{"formula": "initially bare amorphous InGaZnO4, after replacing 3.4 O per nm² by 2 F each", "case": "1.16 nm² cell", "xc": "r2SCAN+rVV10", "remark": "a rebuilt layer, which a real surface needn't reach; from a provisional projection; one patch of a glass that a learned potential made", "initial mean ICOHP of intact In–O backbonds, surface In later bonded to 1 added F [eV]": -4.23, "bond-averaged ICOHP for intact back bonds from surface In with 1 added F to neighboring O, after modification [eV]": -4.33}
{"formula": "amorphous InGaZnO_x (In/Ga/Zn molar ratio 3/1/1)", "case": "Ga atom (bonded to 5 O; 3.97 Å from the defect) at interstitial H (charge -1; as H on metal; nearest metals In at 1.8 Å, In at 2.2 Å, Ga at 2.9 Å, In at 3.0 Å and Zn at 3.7 Å)", "xc": "LAK on r2SCAN geometries", "remark": "such values missed their lab check; a learned potential made the glass; usually not the lowest form at this charge; includes a lasting rearrangement of the glass", "⁷¹Ga QCC (C_Q) [MHz]": 15.9}
{"formula": "gaseous Mg(O2CH)⁻", "case": "anion of: (formato)magnesium", "xc": "ωB97M-V//ωB97X-D3(BJ)", "lowest-energy spin multiplicity": 1}
{"formula": "the gas-phase ion-pair formation e⁻ + TiOBr → TiO⁺ + Br⁻ + e⁻", "xc": "r2SCAN-D4//ωB97X-D3(BJ)", "remark": "not checked against measurements", "thermochemical threshold Eth(0 K) [eV]": 7.65}
{"formula": "polar orthorhombic (Pca21) Hf0.5Zr0.5O2 with Ti on 12.5% of the cation sites", "case": "stress-free, one quasi-random Hf14Zr14Ti4O64 cell, single domain, axis 1 the long one and 3 along the polarization as counted from fluorite", "xc": "PBEsol", "remark": "not checked against measurements", "stress-form piezoelectric constant (e31) [C m⁻²]": -3.21, "stress-form piezoelectric constant (e32) [C m⁻²]": -2.37, "stress-form piezoelectric constant (e15) [C m⁻²]": -0.54, "stress-form piezoelectric constant (e24) [C m⁻²]": 0.76}
{"formula": "a Si dangling bond (backed by two Ge and one O) with added NH2 near the interface of HfO2/SiO2 on Si0.75Ge0.25(001) strained to Si", "case": "0.4 Å into the Si0.75Ge0.25 from interface 4, the lower (001) face of Si0.75Ge0.25 against SiO2", "xc": "HISS", "remark": "one site in one model; shallow levels aren't counted; a lower structure may be missing", "charge state stable throughout the band gap of Si0.75Ge0.25 [e]": 0.00}
{"formula": "gaseous ZrCpH3", "case": "name: (cyclopentadienyl)trihydridozirconium", "xc": "B2GP-PLYP-D3(BJ)//ωB97X-D3(BJ)", "remark": "not checked against measurements", "vertical ionization energy [eV]": 9.74, "AIE (cation rearranges) [eV]": 7.21, "vertical electron affinity (VEA) [eV]": 0.21, "adiabatic electron affinity (EA_a) [eV]": 0.57, "vertical detachment energy of the anion [eV]": 0.82}
{"formula": "β-Si3N4(0001) with 6.0 OH/nm² and 6.0 NH/nm²", "case": "reaction [C4H12NSi]* + Ru(tmm)(CO)3 → [C4H12NSi]Ru(tmm)(CO)2* + CO (Ru(tmm)(CO)3 = tricarbonyl(trimethylenemethane)ruthenium) at a full inhibitor layer of bis(dimethylamino)dimethylsilane (bound by SiMe2(NMe2)2 + H* → SiC4H12N* + C2H7N; 2.0 per nm²), less one molecule per cell,, surface cell area 1.50 nm²", "xc": "optB88-vdW//r2SCAN+rVV10", "remark": "not checked against measurements; the slab has a lower form", "energy change of reaction from isolated reactants to adsorbed products [eV]": 0.89, "overall energy change of reaction from isolated reactants to isolated products [eV]": 0.90}
{"formula": "gaseous ZnH", "case": "name: zinc monohydride", "xc": "ωB97M-V//ωB97X-D3(BJ)", "positive-ion energy change on relaxing from the neutral's geometry [eV]": -0.06, "energy change of the anion on relaxation from the neutral geometry [eV]": -0.07}
{"formula": "the reaction Al(C2H5)2(acac)* → Al(C2H5)(acac)* + C2H5* on Al/Ir-terminated IrAl(110)", "case": "acac: acetylacetonate", "xc": "rev-vdW-DF2", "remark": "this method missed its lab check", "saddle-point energy with respect to the gaseous reactant [eV]": -1.65}
{"formula": "a Si dangling bond (backed by two O and one Si) near the interface of SiO2 on Si0.75Ge0.25(110) strained to Si", "case": "1.4 Å into the amorphous SiO2 from interface 1, total charge 0, reaction: Si• + NH3 → Si-NH2 + H", "xc": "LC-ωPBE", "remark": "one path at one site in one model; the released atom ends up bonded, not free; an end point may not be fully relaxed; the path dips below its end; not checked against measurements", "energy of the reaction-path end point relative to the neutral dangling bond and NH3 at infinite separation [eV]": 0.06}
{"formula": "[Ti(H3SiO4)(OH)3(H2O)2]⁰(aq)", "case": "distorted octahedral, singlet, ligand bound by 1 O, protonated at O ×3; ligand, in any protonation state: silicate", "xc": "ωB97M-V/SMD//B3LYP-D4 with no outer waters", "Ti–ligand Wiberg bond order (O donor)": 0.78, "lowest Ti–OH Wiberg bond index": 0.76, "highest WBI among the Ti–OH bonds": 0.98, "WBI_min(Ti–OH2)": 0.19, "max Wiberg BO for Ti–aqua bonds": 0.27}
{"formula": "reaction Si(SiH3)(SnH3)(OH)-H + F⁻ (Si-H cleavage, aqueous, SiGeSn cluster model)", "case": "3 further explicit waters, etchant at 1 mol/L", "xc": "r2SCAN-D4/SMD//B3LYP-D4", "remark": "this method missed its lab check", "G(reactant complex) − G(separated reactants) at 25 °C [kJ mol⁻¹]": 15.2, "ΔGPC relative to isolated reactants (T = 25 °C) [kJ mol⁻¹]": -49.3}
{"formula": "Ti–O bond cleavage in Ti(OH)3-OTi(OH)3 (a cluster model of TiO2) by H2O2 in aqueous solution with the reagent's O–O bond left intact", "case": "3 additional explicit water molecules, 1 M etchant, pathway in which the metal first binds the incoming group", "xc": "ωB97M-V/C-PCM//B3LYP-D4", "remark": "this method missed its lab check; the metal has fewer neighbors than in many solids, so may react far more easily than its film; the metal may hold too few waters; ωB97M-V's barriers on metals are below measured ones; forms with a further bridge, which can be much lower, were left out", "Gibbs free energy of activation ΔG‡ at 25 °C for the greatest climb from the reactants or any previously reached minimum [kJ mol⁻¹]": 62.9, "per-bond log10 TST rate (rate in s⁻¹) for 1 M etchant at T = 25 °C": 1.8}
{"formula": "gas-phase reaction ZnMe(nBu) → ZnHMe + C4H8", "case": "C4H8: 1-butene", "xc": "r2SCAN-D4//PBE0-D3(BJ)", "remark": "not checked against measurements", "one-step enthalpic barrier at 298 K [kJ mol⁻¹]": 163.4}
{"formula": "a 2-atom Mo cluster on Si(111), with one H on each top Si atom", "case": "lowest form found, including any reaction with the surface", "xc": "rev-vdW-DF2", "remark": "the same calculation in r2SCAN+rVV10 missed its lab check; it reacts with the surface, and a lower structure may well be missing", "cluster binding energy per atom vs. separated adatoms on the surface (positive = bound) [eV]": 0.69, "E_f/atom, referenced to the bulk metal [eV]": 2.82, "energy released per atom on forming the adsorbed cluster from free gas-phase atoms (positive if exothermic) [eV]": 3.94}
{"formula": "gas-phase reaction Mo(N(CH3)2)4 + cyclo[CH2SiH2CH2SiH2] → Mo(CH2SiH2CH2SiH2N(CH3)2)(N(CH3)2)3", "case": "second reactant: a molecular model of a carbosilane ring of two Si; surface modeled: a low-k organosilicate", "xc": "ωB97X-D3(BJ)", "remark": "another of the model's groups binds in the highest saddle, which may lie too low", "activation entropy ΔS‡ at 298 K and 1 bar for the singlet pathway from isolated reactants [J/(mol K)]": -221.8, "zero-point energy correction to the activation enthalpy from separated reactants (singlet pathway) [kJ mol⁻¹]": 14.8}
{"formula": "the reaction SiH2CH3* → SiHCH3* + H* on Ni(111)", "xc": "harmonic transition-state theory on r2SCAN+rVV10//rev-vdW-DF2", "remark": "the same calculation in rev-vdW-DF2 missed its lab check on barriers", "log10 of the rate constant of the forward reaction in s⁻¹ at 200 °C": 12.7, "log10 of the rate constant of the forward reaction in s⁻¹ at 300 °C": 12.7, "log10 of the rate constant of the forward reaction in s⁻¹ at 400 °C": 12.8, "log10 kb (s⁻¹ per site, unit coverages) at 300 °C": 10.8}
{"formula": "exchange reaction VCl4(g) + AlH3(g) → VHCl3(g) + AlH2Cl(g)", "xc": "r2SCAN-D4//ωB97X-D3(BJ)", "remark": "not checked against measurements", "enthalpy of reaction at 298 K [kJ mol⁻¹]": -17.8}
{"formula": "amorphous In-Ga-Zn oxide (In:Ga:Zn = 1:2:1)", "case": "O atom (bonded to 3 Ga; 3.32 Å from the defect) at an O vacancy (charge 0; the missing O was bonded to 3 Ga; nearest metals Ga at 1.6 Å, Ga at 1.6 Å, Ga at 2.4 Å, Ga at 3.2 Å and Zn at 3.4 Å)", "xc": "r2SCAN", "remark": "such values missed their lab check; a learned potential made the glass", "¹⁷O QCC (C_Q) [MHz]": 6.04, "asymmetry parameter η of the electric field gradient tensor": 0.08}
{"formula": "wurtzite gallium nitride", "case": "La replacing Ga (La_Ga)", "xc": "r2SCAN with HSE06 band edges", "most positive thermodynamically stable charge state [e]": 1, "lower end of the stable charge-state range [e]": 0.00}
{"formula": "amorphous Ta2O5 surface with an OH density of 4.7 nm⁻²", "case": "reaction O-H* + MoCl5 → O-MoCl4* + HCl at a full inhibitor layer of (dimethylamino)trimethylsilane (bound by SiMe3(NMe2) + H* → SiC3H9* + C2H7N; 3.9 per nm²), surface cell area 1.27 nm²", "xc": "rev-vdW-DF2//r2SCAN+rVV10", "remark": "not checked against measurements; a surface atom is drawn up, over an unknown barrier; from a constrained structure, not a true saddle; one patch of a glass that a learned potential made; the slab has a lower form", "apparent barrier (transition state vs. separated reactants) [eV]": 3.71, "transition-state energy relative to the adsorbed state [eV]": 4.19, "ΔE‡ shift of the TS level by the inhibitor (inhibited − uninhibited, best site on each) [eV]": 5.65}
{"formula": "non-crystalline AlOF", "case": "reaction Al* + 3 F* + HI(g) → Al vacancy + AlF2I(g) + HF(g) at a top Al atom (originally bonded to 4 F and 2 O), after surface restructuring, in a cell of 1.39 nm²", "xc": "RPBE//r2SCAN+rVV10", "remark": "r2SCAN+rVV10 missed its lab check on which materials etch; one site of one small amorphous model", "overall energy of reaction per atom etched [eV]": 3.32}
{"formula": "aluminum nitride (AlN)", "sg": "P63mc", "case": "Al primary knock-on atom (PKA), hexagonal wurtzite lattice, struck atom bound to 4 nitrogen atoms, cell of 192 atoms at 0 K, knocked towards one of them at roughly 3° to the bond line, 3° from heading straight for a bonded atom and 108° from the hexagonal axis, initial line of flight missing the nitrogen atom 1.9 Å ahead by 0.1 Å, a single recoil of 20.6 eV", "xc": "r2SCAN", "remark": "not checked against measurements", "maximum potential energy along the trajectory relative to the perfect crystal [eV]": 15.93}